DFT results

DFT-r2SCAN predicts that CaAgO2 in C2/m has an E_form of -1.77 eV atom⁻¹.